Calculated properties

Within DFT (r2SCAN), chalcopyrite CdSiAs2 (I-42d) is found to have a κ_L along a at 300 K (BTE, r2SCAN) of 7.91 W/m·K, a b-axis lattice thermal conductivity at 300 K from the Boltzmann transport equation with r2SCAN of 7.91 W/m·K, a κ_L,c(300 K) from DFT (r2SCAN) + phonon BTE of 7.12 W/m·K, a phonon mean free path at which the normalized cumulative κ_L reaches 0.5 (BTE with r2SCAN, T = 300 K) of 243.4 nm, an average lattice thermal conductivity κ_L at 300 K without isotope scattering (Boltzmann transport equation, r2SCAN) of 7.76 W/m·K and a fractional four-phonon contribution to the inverse lifetime of heat-carrying phonons at 300 K from Boltzmann transport theory at the r2SCAN level of 13.8 %.